First-principles data

| formula | case | functional | remark | ¹¹⁵In nuclear quadrupole coupling constant (C_Q) [MHz] |
|---|---|---|---|---|
| amorphous mixed oxide of indium, gallium and zinc in the atomic proportions 4:2:3 | In atom (bonded to 6 O; 2.77 Å from the defect) at interstitial H (charge +1; as a hydroxyl; nearest metals In at 2.7 Å, Ga at 2.7 Å, In at 2.8 Å, In at 2.8 Å and Ga at 3.2 Å) | HSE06 on r2SCAN geometries | such values missed their lab check, which had only other elements; a learned potential made the glass | -217 |